First-principles data

Within r2SCAN, interstitial F near the interface of amorphous HfO2 on amorphous InGaZn4O7 (4.6 Å into the amorphous HfO2 from interface 1, bonded to 2 Hf at charge +1, bonded to 3 Hf at charge -1) (remark: one site in one model; a metastable level in HSE06; includes a wider rearrangement of the stack; the same calculation in HSE06 missed its lab check) is found to have a transition level above valence band of amorphous InGaZn4O7 (0/-1) of 0.45 eV. near-interfacial C_i defect in an a-Al₂O₃/a-InGaZn₄O₇ stack (1.3 Å into the amorphous Al2O3 from interface 2, bonded to 2 O + 1 Zn at charge +2, bonded to 1 Al + 1 In + 2 O at charge 0) was studied in r2SCAN (remark: one site in one model; one charge is only metastable; includes a wider rearrangement of the stack; not converged with the cell's size; the same calculation in HSE06 missed its lab check), where its transition level above valence band of amorphous InGaZn4O7 (+1/0) equals 1.67 eV.